DFT results

1. Al2 Ge2 O7(010) slab (space group No. 14), 4.8 Å thin film: DFT-r2SCAN ionization potential (IP) 7.92 eV
2. Hf3 Se10 Ti1 Zr1 (space group No. 8), sheet, N = 2 layers: DFT-r2SCAN ionization potential (IP) 5.73 eV
3. In3 S2 Se2(110) slab (space group No. 12), 14.8 Å thin film: DFT (LDA) ionization potential (IP) 5.52 eV
4. Ce1 Co2 Ge2(100) slab (space group No. 139), 4.0 Å thin film: PBEsol+SOC ionization potential (IP) 4.15 eV
5. CuI (space group P-3m1), sheet, 1 layer: HSE06+D3 ionization potential (IP) 5.63 eV [measured: CuI (F-43m): ionisation energy 6 eV (photoemission threshold)]
6. Nb1 O4 Sc1(110) slab (space group No. 12), 7.4 Å thin film: DFT-HSE06 ionization potential (IP) 8.03 eV
7. Cd1 Pb1 Sn1 Te3(100) slab (space group No. 44), 8.8 Å thin film: HSEsol+SOC ionization potential (IP) 4.71 eV
8. Sb1 Sc1 Se3, sheet: DFT-PBEsol ionization potential (IP) 5.33 eV
9. Cl6 Na2 Zr1 (space group No. 148), sheet, N = 3 layers: DFT (LDA) ionization potential (IP) 8.19 eV
10. Bi1 Cl6 Cs1 Pb1(11-20) slab (space group No. 149), 7.3 Å thin film: DFT-r2SCAN ionization potential (IP) 7.06 eV
11. CdSnSb2 (space group I-42d), (110) surface, 9.2 Å film: HISS+SOC ionization potential (IP) 5.05 eV
12. Ga1 In2 N5 Sc2(110) slab (space group No. 12), 12.1 Å thin film: DFT-HSE06 ionization potential (IP) 4.71 eV
13. Ba1 Cr1 S2(100) slab (space group No. 129), 4.5 Å thin film: DFT-HSE06 ionization potential (IP) 3.77 eV
14. Mg1 Mo1 O6 Te1, sheet: DFT-HSE06 ionization potential (IP) 8.82 eV
15. In1 K1 Te2(100) slab (space group No. 140), 4.3 Å thin film: MGGAC ionization potential (IP) 6.03 eV
16. SrPtH4 (space group Immm), (001) surface, 7.0 Å film: DFT-r2SCAN ionization potential (IP) 6.27 eV
17. Bi2 Ge1 Se4 (space group No. 160), sheet, 1L nanosheet: r²SCAN+rVV10 (remark: doubtful) ionization potential (IP) 4.99 eV
18. Ge1 Sb2 Se4 (space group No. 160), sheet, 1L nanosheet: HSE03 (remark: doubtful) ionization potential (IP) 5.78 eV
19. Pb2HgO2Cl2 (space group C2/m), (010) surface, 7.8 Å film: DFT-r2SCAN ionization potential (IP) 6.07 eV
20. Cd2 Mg1 S5 Zn2(010) slab (space group No. 44), 7.9 Å thin film: DFT-HSE06 ionization potential (IP) 6.68 eV
21. O3 Os1 Tl1(11-20) slab (space group No. 148), 5.4 Å thin film: DFT-PBEsol ionization potential (IP) 3.34 eV
22. O2 Zn1(001) slab (space group No. 205), 7.3 Å thin film: DFT-PBEsol ionization potential (IP) 5.20 eV
23. ordered AgCl0.5Br0.5(100) slab (space group No. 42), 16.8 Å thin film: DFT-HSE06 ionization potential (IP) 6.95 eV
24. As1 Se2 (space group No. 12), sheet, 1L nanosheet: r²SCAN+D3(BJ) ionization potential (IP) 5.17 eV